Formula	Space group	System	Functional	Remark	Photon energy at which the absorption coefficient reaches 1 μm⁻¹ [eV]
In3Ga9O17	P63/mmc	-	r2SCAN+rVV10 with independent particles and HSE06's gap, where absorption reaches 1 per μm	by direct transitions alone, 0.49 eV above the indirect gap	2.97
Ta2V4O9	R-3c	-	r2SCAN+U with independent particles and r2SCAN+U's gap, where absorption reaches 1 per μm	-	1.48
rhombohedral GaGeSe	R-3m, rhombohedral	-	r2SCAN+D4 with independent particles and HSE06's gap, where absorption reaches 1 per μm	-	1.22
LiYVWO6	P42/n	-	r2SCAN+U with independent particles and r2SCAN+U's gap, where absorption reaches 1 per μm	by direct transitions alone, 0.17 eV above the indirect gap	1.35
monoclinic LiMg2Be8AlN8	C2/m, monoclinic	gap: HSE06, wavelength: 589, thickness: 500	r2SCAN with independent particles and HSE06's gap, where absorption reaches 1 per μm	by direct transitions alone, 1.43 eV above the indirect gap	6.85
m-zirconia	-	-	r2SCAN with independent particles and G0W0's gap, where absorption reaches 1 per μm	by direct transitions alone, 0.06 eV above the indirect gap	5.63
hexagonal SiC (silicon carbide)	P6_222, hexagonal	gap: HSE06, wavelength: 589, thickness: 500	r2SCAN with independent particles and HSE06's gap, where absorption reaches 1 per μm	by direct transitions alone, 2.38 eV above the indirect gap	4.02
layered lithium niobite	-	-	r2SCAN+rVV10 with independent particles and HSE06's gap, where absorption reaches 1 per μm	-	2.41
triclinic Mg2Zn3O8H8Br6	P-1, triclinic	-	r2SCAN+rVV10 with independent particles and HSE06's gap, where absorption reaches 1 per μm	by direct transitions alone, 0.08 eV above the indirect gap	2.41
PbFCl-type calcium fluorobromide	P4/nmm, tetragonal	gap: HSE06, wavelength: 589, thickness: 500	r2SCAN with independent particles and HSE06's gap, where absorption reaches 1 per μm	-	6.78
monoclinic FeGaRh2O6	Pc, monoclinic	-	r2SCAN+U with independent particles and r2SCAN+U's gap, where absorption reaches 1 per μm	by direct transitions alone, 0.17 eV above the indirect gap	1.56
monoclinic LiCuB3N3I2	P2, monoclinic	-	r2SCAN+rVV10 with independent particles and HSE06's gap, where absorption reaches 1 per μm	-	4.28
tetragonal LiTiMoO4	P4_122, tetragonal	-	r2SCAN+U with independent particles and r2SCAN+U's gap, where absorption reaches 1 per μm	-	2.35
GaN5	Cm	-	r2SCAN with independent particles and HSE06's gap, where absorption reaches 1 per μm	by direct transitions alone, 0.27 eV above the indirect gap	4.91
triclinic Zr4O7(O2)	P1, triclinic	-	r2SCAN with independent particles and G0W0's gap, where absorption reaches 1 per μm	by direct transitions alone, 0.08 eV above the indirect gap	5.52
trigonal Nb2V4O9	P-3c1, trigonal	-	r2SCAN+U with independent particles and r2SCAN+U's gap, where absorption reaches 1 per μm	-	0.86
tetragonal ZnPtW2S8	P4_2/mcm, tetragonal	-	r2SCAN with independent particles and HSE06's gap, where absorption reaches 1 per μm	by direct transitions alone, 0.72 eV above the indirect gap	2.49
tetragonal Tl4CdNb2O8	P-4, tetragonal	-	r2SCAN with independent particles and HSE06's gap, where absorption reaches 1 per μm	by direct transitions alone, 0.23 eV above the indirect gap	2.96
monoclinic Li2Tl12TiNb6O24	C2/m, monoclinic	-	r2SCAN with independent particles and HSE06's gap, where absorption reaches 1 per μm	-	3.51
triclinic Zn2Ti3O8	P-1, triclinic	gap: G0W0, wavelength: 589, thickness: 500	r2SCAN with independent particles and G0W0's gap, where absorption reaches 1 per μm	-	5.13
Hf7ZrO16	P1	-	r2SCAN with independent particles and G0W0's gap, where absorption reaches 1 per μm	by direct transitions alone, 0.29 eV above the indirect gap	6.65
trigonal GaAsHBr	P3m1, trigonal	-	r2SCAN with independent particles and HSE06's gap, where absorption reaches 1 per μm	-	1.99
BSb	F-43m	-	r2SCAN with independent particles and HSE06's gap, where absorption reaches 1 per μm	by direct transitions alone, 2.57 eV above the indirect gap	3.75
Lu2CdS4	Fd-3m	-	r2SCAN+rVV10 with independent particles and HSE06's gap, where absorption reaches 1 per μm	0.32 eV above the gap	2.44
rhombohedral AlCr12Rh7O48	R3, rhombohedral	-	r2SCAN+U with independent particles and r2SCAN+U's gap, where absorption reaches 1 per μm	by direct transitions alone, 0.03 eV above the indirect gap	1.17
trigonal W2S7	P3m1, trigonal	-	r2SCAN with independent particles and HSE06's gap, where absorption reaches 1 per μm	by direct transitions alone, 0.72 eV above the indirect gap	2.51
delafossite cuprous ferrite	R-3m, rhombohedral	gap: HSE06, wavelength: 589, thickness: 30	r2SCAN+U with independent particles and HSE06's gap, where absorption reaches 1 per μm	by direct transitions alone, 0.20 eV above the indirect gap	1.89
Ti2PoO6	Pbcn	gap: HSE06, wavelength: 589, thickness: 500	r2SCAN with independent particles and HSE06's gap, where absorption reaches 1 per μm	by direct transitions alone, 0.16 eV above the indirect gap	4.06
monoclinic InAlTe2I2	Pc, monoclinic	-	r2SCAN+rVV10 with independent particles and HSE06's gap, where absorption reaches 1 per μm	-	2.33
rhombohedral Ba11Zr5Sb6O33	R3m, rhombohedral	-	r2SCAN with independent particles and HSE06's gap, where absorption reaches 1 per μm	-	3.17
rhombohedral MgFeScO4	R3m, rhombohedral	gap: HSE06, wavelength: 193, thickness: 500	r2SCAN+U with independent particles and HSE06's gap, where absorption reaches 1 per μm	by direct transitions alone, 0.11 eV above the indirect gap	3.05
tetragonal InBS2	I4/mcm, tetragonal	-	r2SCAN with independent particles and HSE06's gap, where absorption reaches 1 per μm	by direct transitions alone, 1.40 eV above the indirect gap	2.43